With SCAN, we obtain for GeSiO4 in P2_1/c a hole eff. mass (directional harmonic avg.) of 1.302 m₀. With PW91, we obtain for Hf replacing Ta in CrTaO4 (chromium tantalate) in Cmmm (1 in 4) a total magnetic moment per cell of 11 μ_B and a maximum site-projected spin moment of 2.651 μ_B. With SCAN, we obtain for a two-dimensional crystal of ScSbSeTe2 an electron affinity (EA) of 4.26 eV. With HSEsol, we obtain for the InGa4As5 (100) surface in Imm2 (6.2 Å film) an ionization potential (IP) of 5.47 eV. Calculations on Ga replacing Si (site 3 of 4) in SnSi4C5 in P3m1 (25% Ga) with r²SCAN (remark: doubtful) yield a ⟨d_NN⟩ (dopant site, 4-fold coordination) of 2.026 Å and a relative variation of the volume per atom of 3.639 %. With GGA-PBE, we obtain for the SnGe3 (11-20) surface in P3m1 (4.2 Å film, hydrogen-capped) an electron affinity (EA) of 2.93 eV. Calculations on a two-dimensional crystal of rhombohedral chromium(III) chloride in R-3 (2 layers) with rev-vdW-DF2 yield an ionization potential (IP) of 6.73 eV. With PBE0@PBE, we obtain for Bi5SbTe9 in Cm a theoretical min. direct gap of 1.041 eV. With r²SCAN, we obtain for the cubic barium chloride (111) surface in Fm-3m (17.1 Å film) a theoretical band-gap energy of 6.09 eV. Calculations on ScInAl2N4 in P3m1 with B3LYP yield a theoretical min. direct gap of 3.174 eV. With optB88-vdW, we obtain for the Ca2SnGe (010) surface in Amm2 (4.7 Å film) (remark: doubtful: it includes the strain energy of another functional's geometry) a surface energy σ of 1.06 J/m². Calculations on the HfTa2C3 (010) surface in Immm (6.7 Å film) with GGA-PBEsol yield a surface energy σ of 1.81 J/m².